DFT results

| Formula | Symmetry | Theory | Volume [A^3/atom] |
|---|---|---|---|
| Hf8In | I4/mmm | GGA-PBEsol | 21.4 |
| YGa3Al2 | P-3m1 | MS2 | 18.4 |